DFT results

Within GLLB-SC, Sc$_{2}$S$_{2}$Se (Immm) ([001]–[100] shear strain: +3%) is found to have a theoretical minimum direct band gap of 3.035 eV.